When O-deficient orthorhombic Pca2_1 ZrO2 with uncompensated vacancies on 3.12% of the O sites ((001) film at +2% biaxial strain, Zr32O62 cell, uniform polarization reversal with the polar and spacer layers swapping roles) is calculated with r2SCAN+rVV10 (remark: not checked against measurements; an electronic state is unsure), the spontaneous polarisation along c, taken as half the switched charge is 47.2 μC cm⁻².
We ran GGA-PBEsol on wurtzite-type ZnS with magnesium substituted on 25% of the cation sites (stress-free, one quasi-random Zn36Mg12S48 cell, uniform polarization reversal through the layered hexagonal structure) and found that its spontaneous polarisation along c, taken as half the switched charge is 61.9 μC cm⁻².